First-principles data

Crystal	Space group	System	Functional	Remark	Result
tetragonal BaPbHfNbO₆	P4₂/mmc, No. 131	-	r2SCAN	doubtful: the average over energy may be far from the value at the Fermi level itself, and can even change the other way	electronic DOS in a window of about ±0.4 eV centered on the Fermi energy 0.303 states/eV per atom
orthorhombic ordered Fe₇Al₀.₅Ga₀.₅	Cmmm, No. 65	-	PBEsol	-	electronic DOS in a window of about ±0.4 eV centered on the Fermi energy 0.942 states/eV per atom; spin polarization ratio near the Fermi energy 3.94 %; polycrystalline shear modulus in the Voigt-Reuss-Hill approximation 89.21 GPa; aggregate Young's modulus Y (VRH) 230.5 GPa; maximum atom-resolved spin moment 2.344 Bohr magnetons; isotropic Poisson ratio (VRH) 0.292
rhombohedral CrPt₂Al₄	R-3m, No. 166	-	r2SCAN	-	electronic DOS in a window of about ±0.4 eV centered on the Fermi energy 0.170 states/eV per atom; polycrystalline shear modulus in the Voigt-Reuss-Hill approximation 90.85 GPa; aggregate Young's modulus Y (VRH) 228.6 GPa; C11 295.0 GPa; C12 108.2 GPa; C13 76.55 GPa
Ti8Fe6IrPt	I4/mmm	-	PBEsol	-	electronic DOS in a window of about ±0.4 eV centered on the Fermi energy 0.765 states/eV per atom
Mg3CoO6	R-3	on the lattice of Mg3IrO6	r2SCAN	doubtful: the cells may be in different spin or electronic states, so their differences needn't come from the stated change	electronic DOS in a window of about ±0.4 eV centered on the Fermi energy 0.528 states/eV per atom
trigonal Hf₃ZrSe₃Te₅	P3m1, No. 156	P = 4 GPa	vdW-DF-cx	-	electronic DOS in a window of about ±0.4 eV centered on the Fermi energy 0.264 states/eV per atom
Ti2SnPtS8	P2/m	-0.5% biaxial strain in the (001) plane	rev-vdW-DF2	-	electronic DOS in a window of about ±0.4 eV centered on the Fermi energy 0.254 states/eV per atom; energy difference ΔE with respect to the unstrained lattice 0.499 meV atom⁻¹; mean in-plane normal stress in the tension-positive convention -0.695 GPa
orthorhombic LuFeSi	Pnma, No. 62	lattice parameters set to ScFeSi values	r2SCAN	-	electronic DOS in a window of about ±0.4 eV centered on the Fermi energy 0.878 states/eV per atom
InSb4Te7	P-3m1	+1.6% biaxial strain in the (0001) plane	rev-vdW-DF2	-	electronic DOS in a window of about ±0.4 eV centered on the Fermi energy 0.288 states/eV per atom; energy difference ΔE with respect to the unstrained lattice 2.807 meV atom⁻¹; mean in-plane normal stress in the tension-positive convention 0.795 GPa
trigonal Ti₉Mn₃CN₂	P-3m1, No. 164	-	PBEsol	-	electronic DOS in a window of about ±0.4 eV centered on the Fermi energy 0.919 states/eV per atom; spin polarization ratio near the Fermi energy -11.10 %; maximum atom-resolved spin moment 3.064 Bohr magnetons
orthorhombic Ir₂Ta	Pnma, No. 62	-	N12	-	electronic DOS in a window of about ±0.4 eV centered on the Fermi energy 0.565 states/eV per atom
Fe2CoPt3	Cmmm	at 5 GPa	PBEsol	-	electronic DOS in a window of about ±0.4 eV centered on the Fermi energy 0.926 states/eV per atom; spin polarization ratio near the Fermi energy -41.15 %; maximum atom-resolved spin moment 2.920 Bohr magnetons
monoclinic Sc₃AsOS₂	C2/m, No. 12	-	PBEsol	-	electronic DOS in a window of about ±0.4 eV centered on the Fermi energy 0.246 states/eV per atom
orthorhombic ordered Hf₀.₅Ti₀.₅Pd₂	Cmmm, No. 65	-	r2SCAN	-	electronic DOS in a window of about ±0.4 eV centered on the Fermi energy 0.563 states/eV per atom
orthorhombic Ru₇Ge₄	Imm2, No. 44	-	r2SCAN	-	electronic DOS in a window of about ±0.4 eV centered on the Fermi energy 0.772 states/eV per atom
orthorhombic Mn₃Pt₄Ni₄	Immm, No. 71	(001)-plane biaxial strain: -2.25%, cell clamped out of plane	PBEsol	not the ground state	electronic DOS in a window of about ±0.4 eV centered on the Fermi energy 1.350 states/eV per atom; spin polarization ratio near the Fermi energy 30.39 %; maximum atom-resolved spin moment 2.811 Bohr magnetons; energy difference ΔE with respect to the unstrained lattice 16.73 meV atom⁻¹; mean in-plane normal stress in the tension-positive convention -10.69 GPa
tetragonal LuFeNO	P4/mmm, No. 123	moments aligned ↑↑↓↓	PBEsol	-	electronic DOS in a window of about ±0.4 eV centered on the Fermi energy 0.581 states/eV per atom; maximum atom-resolved spin moment 3.176 Bohr magnetons; energy difference E − E(ferromagnetic start) -23.67 meV per Fe atom
UPd2Ga2	I4/mmm	-	r2SCAN	-	electronic DOS in a window of about ±0.4 eV centered on the Fermi energy 0.788 states/eV per atom; maximum atom-resolved spin moment 2.710 Bohr magnetons
trigonal IrNi₃Co₆Al₂	P3m1, No. 156	-	PBEsol	-	electronic DOS in a window of about ±0.4 eV centered on the Fermi energy 1.238 states/eV per atom; spin polarization ratio near the Fermi energy -48.26 %; maximum atom-resolved spin moment 1.701 Bohr magnetons
monoclinic ordered Mn₈Si₀.₅Ge₀.₅	C2/m, No. 12	-	PBEsol	-	electronic DOS in a window of about ±0.4 eV centered on the Fermi energy 1.244 states/eV per atom
AuCu3-type YTl3	Pm-3m	-	PBEsol+U	-	electronic DOS in a window of about ±0.4 eV centered on the Fermi energy 0.514 states/eV per atom
orthorhombic Nb₅B₆	Cmmm, No. 65	+1.5% strain applied along the [010] axis	WC	-	electronic DOS in a window of about ±0.4 eV centered on the Fermi energy 0.301 states/eV per atom
Hf4Pt2In5	P2/m	-2.25% biaxial strain in the (001) plane, other dimensions held	PBEsol	-	electronic DOS in a window of about ±0.4 eV centered on the Fermi energy 0.518 states/eV per atom; energy difference ΔE with respect to the unstrained lattice 14.86 meV atom⁻¹; mean in-plane normal stress in the tension-positive convention -5.387 GPa
monoclinic WNb₃S₇Te	Pm, No. 6	-	HSE06	-	electronic DOS in a window of about ±0.4 eV centered on the Fermi energy 0.374 states/eV per atom
orthorhombic Hf₂ZrNi₄Si₄	Immm, No. 71	-	vdW-DF3-opt2	-	electronic DOS in a window of about ±0.4 eV centered on the Fermi energy 0.378 states/eV per atom
tetragonal Ba₇Sb₃N₂	I4/mmm, No. 139	-	mTASK	-	electronic DOS in a window of about ±0.4 eV centered on the Fermi energy 0.560 states/eV per atom
Pd3TaTeSe7	Pm	+2.4% uniaxial strain along [001], other dimensions held	LDA	-	electronic DOS in a window of about ±0.4 eV centered on the Fermi energy 0.400 states/eV per atom
triclinic SrCaPd₂CuGe₃	P1, No. 1	+2% strain applied along the [001] axis	PBEsol	-	electronic DOS in a window of about ±0.4 eV centered on the Fermi energy 0.574 states/eV per atom; energy difference ΔE with respect to the unstrained lattice 1.189 meV atom⁻¹; uniaxial normal stress (compression negative) 1.128 GPa
cubic Zr₄Ni₅Au₃Sn₄	P-43m, No. 215	-	PBEsol	doubtful	electronic DOS in a window of about ±0.4 eV centered on the Fermi energy 0.386 states/eV per atom
ScFeSb	P63mc	spins alternating (11-20) planes	PBEsol	-	electronic DOS in a window of about ±0.4 eV centered on the Fermi energy 0.978 states/eV per atom; maximum atom-resolved spin moment 1.629 Bohr magnetons; total energy with respect to the ferromagnetically initialised solution -14.03 meV per Fe atom
Sc2Co4SnGe	P4/nmm	on the lattice of Sc2Ir4SnGe	r2SCAN	-	electronic DOS in a window of about ±0.4 eV centered on the Fermi energy 0.615 states/eV per atom; polycrystalline shear modulus in the Voigt-Reuss-Hill approximation 52.17 GPa; aggregate Young's modulus Y (VRH) 127.6 GPa; C11 146.8 GPa; C12 70.12 GPa; C13 41.22 GPa
orthorhombic IrAlO₄	Cmmm, No. 65	-	AM05	-	electronic DOS in a window of about ±0.4 eV centered on the Fermi energy 0.467 states/eV per atom